{"compound": "zinc-blende SiGe", "space_group": "F-43m", "system": "+1.6% biaxial strain in the (001) plane, other dimensions held", "method": "Tersoff (force field)", "strain energy per atom [meV atom⁻¹]": 6.579, "average in-plane stress (σxx + σyy)/2 (tensile > 0) [GPa]": 2.993}
{"compound": "ordered Ge0.25Si0.75", "space_group": "Pmn2_1, orthorhombic", "system": "ε_biax = +0.75% in the (001) plane", "method": "MACE-MPA-0 (machine-learned potential)", "strain energy per atom [meV atom⁻¹]": 0.901, "average in-plane stress (σxx + σyy)/2 (tensile > 0) [GPa]": 0.910}
{"compound": "ordered Hf0.5Zr0.5SSe", "system": "2D sheet, both in-plane lattice constants changed by -2%", "method": "DFT (PBEsol)", "strain energy per atom [meV atom⁻¹]": 9.558, "mean normal membrane stress (tension positive) [N/m]": -1.941}
{"compound": "rhombohedral indium monoselenide", "system": "uniaxial strain ε = +1% along [0001]", "method": "PET-OMat-S+D3(BJ) (machine-learned potential)", "strain energy per atom [meV atom⁻¹]": 0.263, "uniaxial tensile stress (negative in compression) [GPa]": 0.249}
{"compound": "ordered Hf0.5Zr0.5N", "space_group": "C2/m, monoclinic", "system": "uniaxial strain ε = -1.5% along [001]", "method": "PET-MAD-S 1.6 (machine-learned potential)", "strain energy per atom [meV atom⁻¹]": 3.540, "uniaxial tensile stress (negative in compression) [GPa]": -6.552}
{"compound": "CoFe", "space_group": "Pm-3m, cubic", "system": "uniaxial strain ε = -1% along [111]", "method": "PET-OMat-S (machine-learned potential)", "strain energy per atom [meV atom⁻¹]": 1.104, "uniaxial tensile stress (negative in compression) [GPa]": -3.126}
{"compound": "RbKNb2O6", "space_group": "P4/mmm", "system": "-1.6% uniaxial strain along [001]", "method": "SevenNet-l3i5 (machine-learned potential)", "strain energy per atom [meV atom⁻¹]": 3.937, "uniaxial tensile stress (negative in compression) [GPa]": -5.923}
{"compound": "ordered Zr0.5Ti0.5O2", "space_group": "Cmmm, orthorhombic", "system": "+2% equibiaxial strain in (001), other strain components zero", "method": "rigid-ion Morse (force field)", "strain energy per atom [meV atom⁻¹]": 15.45, "average in-plane stress (σxx + σyy)/2 (tensile > 0) [GPa]": 10.13}
{"compound": "Cu2ScAlO4", "space_group": "C2/m", "system": "+1% uniaxial strain along [010]", "method": "DFT (PBEsol)", "strain energy per atom [meV atom⁻¹]": 0.607, "uniaxial tensile stress (negative in compression) [GPa]": 1.966}
{"compound": "rock-salt titanium nitride", "space_group": "Fm-3m, cubic", "system": "ε_biax = -1.5% in the (001) plane", "method": "GFN1-xTB (tight binding)", "strain energy per atom [meV atom⁻¹]": 4.479, "average in-plane stress (σxx + σyy)/2 (tensile > 0) [GPa]": -6.147}
{"compound": "Cd3SeTe2", "space_group": "I-4m2, tetragonal", "system": "uniaxial strain ε = -3.6% along [100]", "method": "DFT (PBE)", "strain energy per atom [meV atom⁻¹]": 5.702, "uniaxial tensile stress (negative in compression) [GPa]": -1.480}
{"compound": "ordered WS0.25Se1.75", "space_group": "P3m1, trigonal", "system": "uniaxial strain ε = +2.4% along [1-100]", "method": "PBE+D3(BJ)", "strain energy per atom [meV atom⁻¹]": 6.492, "uniaxial tensile stress (negative in compression) [GPa]": 4.421}
{"compound": "Co5Cu3", "space_group": "Fmm2, orthorhombic", "system": "ε_biax = -1% in the (010) plane", "method": "MEAM (force field)", "strain energy per atom [meV atom⁻¹]": 2.316, "average in-plane stress (σxx + σyy)/2 (tensile > 0) [GPa]": -3.294}
{"compound": "ordered Ge0.625Si0.375", "space_group": "Cm, monoclinic", "system": "ε = -3% along [010], all other strain components zero", "method": "SevenNet-0 (machine-learned potential)", "strain energy per atom [meV atom⁻¹]": 6.653, "uniaxial tensile stress (negative in compression) [GPa]": -3.289}
{"compound": "ordered MoS1.5Se0.5", "system": "2D sheet, both in-plane lattice constants changed by +1%", "method": "Stillinger-Weber (force field)", "strain energy per atom [meV atom⁻¹]": 2.307, "mean normal membrane stress (tension positive) [N/m]": 1.237}
{"compound": "calcite-type zinc carbonate", "system": "ε_biax = +3% in the (10-10) plane", "method": "PET-OMat-S (machine-learned potential)", "strain energy per atom [meV atom⁻¹]": 9.503, "average in-plane stress (σxx + σyy)/2 (tensile > 0) [GPa]": 4.556}
{"compound": "MgCo6Ge6", "space_group": "P6/mmm, hexagonal", "system": "+3% equibiaxial strain in (0001), other strain components zero", "method": "PET-OMAD-S (machine-learned potential)", "strain energy per atom [meV atom⁻¹]": 24.77, "average in-plane stress (σxx + σyy)/2 (tensile > 0) [GPa]": 9.751}
{"compound": "magnesium ferrite", "space_group": "I4_1/amd, tetragonal", "system": "uniaxial strain ε = -0.8% along [100]", "method": "rigid-ion Morse (force field)", "remark": "doubtful", "strain energy per atom [meV atom⁻¹]": 0.419, "uniaxial tensile stress (negative in compression) [GPa]": -1.594}
{"compound": "zinc silicon nitride", "space_group": "P2_1/c, monoclinic", "system": "ε_biax = -0.5% in the (001) plane", "method": "DFT (PBE)", "strain energy per atom [meV atom⁻¹]": 0.729, "average in-plane stress (σxx + σyy)/2 (tensile > 0) [GPa]": -1.607}
{"compound": "MoCrC2", "space_group": "P6_3/mmc, hexagonal", "system": "ε_biax = -0.5% in the (0001) plane", "method": "PET-OMat-S (machine-learned potential)", "strain energy per atom [meV atom⁻¹]": 0.951, "average in-plane stress (σxx + σyy)/2 (tensile > 0) [GPa]": -3.269}
{"compound": "ordered K2LiAs0.5P0.5", "space_group": "Amm2, orthorhombic", "system": "ε_biax = +1.5% in the (001) plane", "method": "optB88-vdW", "strain energy per atom [meV atom⁻¹]": 1.568, "average in-plane stress (σxx + σyy)/2 (tensile > 0) [GPa]": 0.547}
{"compound": "ordered CdSe0.5Te0.5", "space_group": "P3m1, trigonal", "system": "+1.6% equibiaxial strain in (0001), other strain components zero", "method": "PBE+D3", "strain energy per atom [meV atom⁻¹]": 4.722, "average in-plane stress (σxx + σyy)/2 (tensile > 0) [GPa]": 1.425}
{"compound": "MgPbS2", "space_group": "Pmmn", "system": "+2% uniaxial strain along [100]", "method": "MACE-MPA-0 (machine-learned potential)", "strain energy per atom [meV atom⁻¹]": 2.208, "uniaxial tensile stress (negative in compression) [GPa]": 1.555}
{"compound": "YInN2", "space_group": "P4/nmm", "system": "+1.6% uniaxial strain along [110]", "method": "PET-MAD-S 1.6+D3(BJ) (machine-learned potential)", "strain energy per atom [meV atom⁻¹]": 2.458, "uniaxial tensile stress (negative in compression) [GPa]": 3.513}